Calculated properties

Crystal & Symmetry & System & Functional & Volume [Å³/atom] \\
\hline
NaSrInF6 & P312 & at 2.5 GPa & rMS-RPBEl & 16 \\